Computed values

## Co(CO)3(NO) adsorbed on Si-terminated CoSi2(111) precovered with 5.4 CH3 per nm², 1.12 nm² cell
rev-vdW-DF2 results
remark: this method missed its lab check on clean surfaces; the surface itself rearranges
adsorbate binding energy (negative = attractive): -1.01 eV

## SiMe4 adsorbed on α-cristobalite SiO2(101) with 4.9 F per nm², coverage 0.61 per nm², intact
r2SCAN+rVV10 results
remark: not checked against measurements
electronic adsorption energy ΔE_ads, exothermic negative: -0.36 eV

## MoF6 adsorbed on the bare (111) facet of Pd, coverage 0.95 per nm², intact
vdW-DF2 results
remark: the same calculation in r2SCAN+rVV10 missed its lab check
electronic adsorption energy ΔE_ads, exothermic negative: -0.84 eV

## Al(CH3CH(CH2)CH3)3 adsorbed on Al-terminated RuAl(100) precovered with 1.2 dmbd per nm², 1.61 nm² cell, dmbd: 2,3-dimethylbutadiene
rev-vdW-DF2 results
remark: this method missed its lab check on clean surfaces
adsorbate binding energy (negative = attractive): -1.09 eV

## AlEt3 adsorbed on Ge(100)-(2×1), with one OH and one H on each dimer, and every OH on the same side of the row, coverage 0.78 per nm², intact
r2SCAN+rVV10 results
remark: not checked against measurements; counts from the monomer, though the vapour can be largely dimers; at best metastable, as a reacted form is lower in r2SCAN+rVV10
electronic adsorption energy ΔE_ads, exothermic negative: -1.67 eV

## MoF6 adsorbed at the bare (10-10) facet of GaN, coverage 1.01 per nm², intact
RPBE-D3//r2SCAN+rVV10 results
remark: not checked against measurements
electronic adsorption energy ΔE_ads, exothermic negative: -2.11 eV

## HCl adsorbed on Si-terminated IrSi(011) (axes b < a < c) precovered with 5.1 OH per nm², 1.57 nm² cell
rev-vdW-DF2 results
remark: this method missed its lab check on clean surfaces
adsorbate binding energy (negative = attractive): -0.45 eV
change in E_ads with respect to the pristine surface (positive = less strongly bound): -0.11 eV

## AlF3 on Rh(100)
RPBE//rev-vdW-DF2 results
remark: the same calculation in rev-vdW-DF2 missed its lab check
adsorbate binding energy (negative = attractive): -0.68 eV
formation energy (reference species: Al(s), HF(g), H2(g)): -4.19 eV

## O2 adsorbed on hydroxylated monoclinic ZrO2(001), with 7.5 bridging OH per nm², coverage 0.93 per nm², intact
HSE06-D3//r2SCAN+rVV10 results
remark: not checked against measurements
electronic adsorption energy ΔE_ads, exothermic negative: -0.14 eV

## TaF5 adsorbed on Al-terminated Al3Ta(110) precovered with 5.0 C2H5 per nm², 1.4 nm² cell
rev-vdW-DF2 results
remark: this method missed its lab check on clean surfaces; the layer rearranges into a higher form than its reference, and a lower one may exist
adsorbate binding energy (negative = attractive): -0.69 eV
change in E_ads with respect to the pristine surface (positive = less strongly bound): 1.52 eV

## Si2H6(ads) on Mo3Si(110) (Si-term., 3.0 CO/nm² preadsorbed), 1.35 nm² cell
r2SCAN+rVV10//rev-vdW-DF2 results
remark: the same calculation in rev-vdW-DF2 missed its lab check on clean surfaces; an adsorbate has partly split
adsorbate binding energy (negative = attractive): -1.87 eV
change in E_ads with respect to the pristine surface (positive = less strongly bound): -0.01 eV

## SiHCl3 adsorbed at the bare (100) facet of MgO, coverage 0.71 per nm², intact
ωB97M-V//r2SCAN+rVV10 results
remark: not checked against measurements; a bond of the surface opens
electronic adsorption energy ΔE_ads, exothermic negative: -1.52 eV